Crystal & Symmetry & Case & Method & Remark & Result \\
\hline
cubic perovskite BTO & - & [110]–[001] shear strain: +3.6% & PBE & - & ΔE vs. the undeformed cell 6.218 meV per atom; shear stress σ_s 4.248 GPa \\
NbTi5C3N3 & Cm & -0.8% strain applied along the [100] axis & GFN1-xTB (tight binding) & - & ΔE vs. the undeformed cell 0.570 meV per atom; uniaxial stress σ (positive in tension) -2.643 GPa \\
ordered GaTe0.25Se0.75 & P3m1 & -0.75% strain applied along the [1-100] axis & PET-OMAD-S+D3(BJ) (machine-learned potential) & - & ΔE vs. the undeformed cell 0.332 meV per atom; uniaxial stress σ (positive in tension) -0.592 GPa \\
InAl2Ga3N3P3 & P31m & -1.5% isotropic strain within the (11-20) plane & MS2 & - & ΔE vs. the undeformed cell 5.534 meV per atom; mean in-plane stress (negative in compression) -3.671 GPa \\
Ag2Cd & Immm & +2.4% biaxial strain in the (001) plane & PBE & doubtful & ΔE vs. the undeformed cell 6.833 meV per atom \\
Ti3SrBa2O9 & P4mm & +0.8% isotropic strain within the (001) plane & rigid-ion Morse (force field) & - & ΔE vs. the undeformed cell 1.094 meV per atom; mean in-plane stress (negative in compression) 1.722 GPa \\
Ti3GeO8 & P3m1 & +1% biaxial strain in the (11-20) plane & MACE-MPA-0 (machine-learned potential) & - & ΔE vs. the undeformed cell 1.022 meV per atom; mean in-plane stress (negative in compression) 0.699 GPa \\
PtCo5Fe4 & Cmmm & +1% strain applied along the [001] axis & PET-OMat-S (machine-learned potential) & - & ΔE vs. the undeformed cell 0.518 meV per atom; uniaxial stress σ (positive in tension) 1.420 GPa \\
CdZnO2 & P3m1 & +2% uniaxial strain along [0001] & PET-OMat-S+D3(BJ) (machine-learned potential) & - & ΔE vs. the undeformed cell 2.295 meV per atom; uniaxial stress σ (positive in tension) 2.588 GPa \\
AlGa2P2As & P3m1 & +2% strain along the [1-100] axis, no transverse cell relaxation & MACE-MPA-0 (machine-learned potential) & - & ΔE vs. the undeformed cell 3.776 meV per atom; uniaxial stress σ (positive in tension) 2.762 GPa \\
Mo3NbS8 & P-6m2 & +3% isotropic strain within the (0001) plane & PBE+D3(BJ) & - & ΔE vs. the undeformed cell 24.17 meV per atom; mean in-plane stress (negative in compression) 7.294 GPa \\
wurtzite gallium arsenide & - & +3.6% strain along the [11-20] axis, no transverse cell relaxation & GFN1-xTB (tight binding) & - & ΔE vs. the undeformed cell 8.886 meV per atom; uniaxial stress σ (positive in tension) 3.167 GPa \\
ordered Hf0.125Ti0.875N & P2/m & -1.5% isotropic strain within the (100) plane & PET-OMAD-S (machine-learned potential) & - & ΔE vs. the undeformed cell 7.520 meV per atom; mean in-plane stress (negative in compression) -8.506 GPa \\
WMoSe4 & - & sheet, +2.4% uniaxial strain along a shortest lattice vector, other dimensions held & GFN1-xTB (tight binding) & - & ΔE vs. the undeformed cell 5.006 meV per atom; uniaxial membrane stress (negative in compression) 2.030 N/m \\
Bi3Eu & P4/mmm & -1.5% isotropic strain within the (001) plane & r²SCAN & doubtful: the k-mesh, or the interpolation on it, may be too coarse & ΔE vs. the undeformed cell 1.679 meV per atom; mean in-plane stress (negative in compression) -0.740 GPa \\
hcp aluminum & - & (0001)-plane biaxial strain: -2.4%, cell clamped out of plane & MEAM (force field) & - & ΔE vs. the undeformed cell 12.32 meV per atom; mean in-plane stress (negative in compression) -5.279 GPa \\
HfGeTe4 & Cmc2_1 & (010)-plane biaxial strain: +1.5%, cell clamped out of plane & PBE+D3(BJ) & - & ΔE vs. the undeformed cell 3.352 meV per atom; mean in-plane stress (negative in compression) 1.435 GPa \\
NiRuGe4 & R-3m & (10-10)-plane biaxial strain: +2%, cell clamped out of plane & PET-OMAD-S (machine-learned potential) & - & ΔE vs. the undeformed cell 9.845 meV per atom; mean in-plane stress (negative in compression) 4.812 GPa \\
MoTi3N2 & Imm2 & -2% isotropic strain within the (100) plane & PBEsol & - & ΔE vs. the undeformed cell 9.348 meV per atom; mean in-plane stress (negative in compression) -6.168 GPa \\
MgZnO2 & Pmn21 & -2% uniaxial strain along [010] & MACE-MPA-0 (machine-learned potential) & - & ΔE vs. the undeformed cell 1.876 meV per atom; uniaxial stress σ (positive in tension) -2.416 GPa \\
zirconium monosulfide & P4/nmm & -2.25% isotropic strain within the (001) plane & LDA & doubtful & ΔE vs. the undeformed cell 18.99 meV per atom; mean in-plane stress (negative in compression) -5.474 GPa \\
ordered AlP0.5As0.5 & R3m & +1% isotropic strain within the (0001) plane & LDA & - & ΔE vs. the undeformed cell 2.396 meV per atom; mean in-plane stress (negative in compression) 1.771 GPa \\
TiAgTl2F6 & Fm-3m & +1% isotropic strain within the (001) plane & PBE & - & ΔE vs. the undeformed cell -0.130 meV per atom; mean in-plane stress (negative in compression) 0.316 GPa \\
high-temperature clinoenstatite (magnesium metasilicate) & - & -0.75% isotropic strain within the (001) plane & rigid-ion Morse (force field) & - & ΔE vs. the undeformed cell 0.605 meV per atom; mean in-plane stress (negative in compression) -1.196 GPa \\